According to r²SCAN, a (10-12)-oriented surface of CaLaNi2Si2 (space group No. 164) (remark: on (10−12), nearest to Ni) has a kinetic barrier to dissociation of surface-bound NH3 with the r2SCAN meta-GGA of 0.67 eV, a r2SCAN saddle-point energy for NH3 dissociation of -0.14 eV and a NH3 dissociated-state energy with the fragments next to each other (r2SCAN meta-GGA) of -1.06 eV.
According to r²SCAN, a (001)-oriented surface of Ca3Li6Sn5 (space group No. 71) (remark: on (001), N next to Ca, H to Ca and Sn) has a kinetic barrier to dissociation of surface-bound NH3 with the r2SCAN meta-GGA of 1.03 eV, an activation barrier Ea for dissociative adsorption of NH3(g) calculated with the r2SCAN functional of 0.21 eV and a r2SCAN saddle-point energy for NH3 dissociation of 0.206 eV.
According to r²SCAN, a (11-20)-oriented surface of GaMn (space group No. 166) (remark: on (11−20), next to Mn) has a kinetic barrier to dissociation of surface-bound NH3 with the r2SCAN meta-GGA of 1.19 eV, an activation barrier Ea for dissociative adsorption of NH3(g) calculated with the r2SCAN functional of 0.25 eV and a r2SCAN saddle-point energy for NH3 dissociation of 0.246 eV.
According to r²SCAN, a (001)-oriented surface of AlBa4Si3 (space group No. 25) (remark: on the second side of (001), N next to Ba, H to Ba and Si) has a kinetic barrier to dissociation of surface-bound NH3 with the r2SCAN meta-GGA of 0.71 eV, an activation barrier Ea for dissociative adsorption of NH3(g) calculated with the r2SCAN functional of 0.20 eV, a NH3 dissociated-state energy with the fragments next to each other (r2SCAN meta-GGA) of -0.82 eV and a r2SCAN saddle-point energy for NH3 dissociation of 0.199 eV.
At the r²SCAN level, a (110)-oriented surface of N3NbSc2 (space group No. 139) (remark: on (110), N next to Nb, H to N and Nb) shows a kinetic barrier to dissociation of surface-bound NH3 with the r2SCAN meta-GGA of 0.60 eV and a r2SCAN saddle-point energy for NH3 dissociation of -0.116 eV.
At the r²SCAN level, a (10-1)-oriented surface of Sc6Se5 (space group No. 12) (remark: on (10−1), next to Sc) shows a kinetic barrier to dissociation of surface-bound NH3 with the r2SCAN meta-GGA of 0.86 eV, a NH3 dissociated-state energy with the fragments next to each other (r2SCAN meta-GGA) of -2.18 eV and a r2SCAN saddle-point energy for NH3 dissociation of -0.104 eV.
According to r²SCAN, a (11-21)-oriented surface of CoGaZr (space group No. 189) (remark: on the ZrCo side of (11−21), N next to Co and Zr, H to Co) has a kinetic barrier to dissociation of surface-bound NH3 with the r2SCAN meta-GGA of 0.57 eV and a r2SCAN saddle-point energy for NH3 dissociation of -0.564 eV.
At the r²SCAN level, a (11-20)-oriented surface of Co2Fe5 (space group No. 166) (remark: on (11−20), next to Fe) shows a kinetic barrier to dissociation of surface-bound NH3 with the r2SCAN meta-GGA of 0.98 eV, an activation barrier Ea for dissociative adsorption of NH3(g) calculated with the r2SCAN functional of 0.16 eV, a NH3 dissociated-state energy with the fragments next to each other (r2SCAN meta-GGA) of -1.23 eV and a r2SCAN saddle-point energy for NH3 dissociation of 0.157 eV.
At the r²SCAN level, a (110)-oriented surface of orthorhombic AlNbTi2 (remark: on (110), next to Ti) shows a kinetic barrier to dissociation of surface-bound NH3 with the r2SCAN meta-GGA of 0.74 eV and a r2SCAN saddle-point energy for NH3 dissociation of -0.537 eV.
According to r²SCAN, a (112)-oriented surface of In2Mg6Sr (space group No. 123) (remark: on (112), N next to Mg and Sr, H to In and Sr) has a kinetic barrier to dissociation of surface-bound NH3 with the r2SCAN meta-GGA of 1.17 eV, an activation barrier Ea for dissociative adsorption of NH3(g) calculated with the r2SCAN functional of 0.37 eV, a NH3 dissociated-state energy with the fragments next to each other (r2SCAN meta-GGA) of -0.65 eV and a r2SCAN saddle-point energy for NH3 dissociation of 0.371 eV.
According to r²SCAN, a (311)-oriented surface of C15 Fe2Hf (remark: on (311), N next to Hf, H to Fe and Hf) has a kinetic barrier to dissociation of surface-bound NH3 with the r2SCAN meta-GGA of 0.71 eV and a r2SCAN saddle-point energy for NH3 dissociation of -0.591 eV.
At the r²SCAN level, a (01-18)-oriented surface of GeS3Y4 (space group No. 166) (remark: on (01−18), N next to Y, H to Ge and Y) shows a kinetic barrier to dissociation of surface-bound NH3 with the r2SCAN meta-GGA of 1.01 eV, an activation barrier Ea for dissociative adsorption of NH3(g) calculated with the r2SCAN functional of 0.04 eV, a NH3 dissociated-state energy with the fragments next to each other (r2SCAN meta-GGA) of -0.43 eV and a r2SCAN saddle-point energy for NH3 dissociation of 0.04 eV.
According to r²SCAN, a (10-14)-oriented surface of CNTi2 (space group No. 166) (remark: on (10−14), N next to Ti, H to C and Ti) has a kinetic barrier to dissociation of surface-bound NH3 with the r2SCAN meta-GGA of 1.01 eV, an activation barrier Ea for dissociative adsorption of NH3(g) calculated with the r2SCAN functional of 0.32 eV and a r2SCAN saddle-point energy for NH3 dissociation of 0.323 eV.
According to r²SCAN, a (201)-oriented surface of InSSc3 (space group No. 62) (remark: on the In side of (201), next to Sc) has a kinetic barrier to dissociation of surface-bound NH3 with the r2SCAN meta-GGA of 0.52 eV, a r2SCAN saddle-point energy for NH3 dissociation of -0.786 eV and a NH3 dissociated-state energy with the fragments next to each other (r2SCAN meta-GGA) of -2.63 eV.
At the r²SCAN level, a (010)-oriented surface of NiSmZn2 (space group No. 63) (remark: on (010), N next to Sm, H to Ni and Sm) shows a kinetic barrier to dissociation of surface-bound NH3 with the r2SCAN meta-GGA of 0.95 eV, an activation barrier Ea for dissociative adsorption of NH3(g) calculated with the r2SCAN functional of 0.04 eV, a NH3 dissociated-state energy with the fragments next to each other (r2SCAN meta-GGA) of -1.68 eV and a r2SCAN saddle-point energy for NH3 dissociation of 0.038 eV.
At the r²SCAN level, a (100)-oriented surface of Cu2Ga3Sr (space group No. 63) (remark: on the SrGa side of (100), N next to Sr, H to Ga and Sr) shows a kinetic barrier to dissociation of surface-bound NH3 with the r2SCAN meta-GGA of 0.66 eV and a r2SCAN saddle-point energy for NH3 dissociation of -0.063 eV.